First-principles data

Crystal & System & Functional & Remark & E_detach (one atom to an isolated adatom) [eV] \\
\hline
a 6-atom Ni cluster on β-Si3N4(10-10) with 4.5 NH2 and 4.5 NH per nm² & lowest form found, unreacted with the surface & r2SCAN+rVV10 & this method missed its lab check; may include a change of the surface itself; an atom lies within the surface; rests on an intact structure that is metastable against reacting with the surface & 1.63 \\
a 4-atom In cluster on bare Ge(100), with buckled dimers (p(2×2)) & lowest form found, unreacted with the surface & rev-vdW-DF2 & the same calculation in r2SCAN+rVV10 missed its lab check; may include a change of the surface itself & 0.23 \\